Computed values

Q: What does DFT-LDA give for the layered hexagonal aluminum nitride (0001) surface [P6₃/mmc] (thickness t = 14.6 Å)?
A: The calculated band gap Eg is 3.22 eV.
As measured, bulk AlN (P63mc) has a band gap of 5.9 eV.

Task: estimate the vdW-DF-cx result for hexagonal zinc metatitanate.
Answer: calculated band gap Eg 2.98 eV
Experimentally, it has a band gap of 3.1 eV.

Q: What does HSE06 hybrid DFT give for a neutral vacancy on the Al sublattice in scandium indium aluminum nitride (ScInAlN₃) [P3m1] (simulation box of 24 atoms) (remark: doubtful: the moment doesn't fit the electron count, so bands are partly filled on this k-mesh)?
A: The calculated widest DOS gap near the Fermi level EF is 1.318 eV, the calculated electronic gap between occupied and empty levels is 0.000 eV, the cell spin magnetic moment is 1.999 Bohr magnetons and the maximum local spin moment is 0.439 Bohr magnetons.

Task: estimate the PBE+D3(BJ) result for Sb₆SSe₂Te₆ [Cm].
Answer: heat of formation -0.16 eV per atom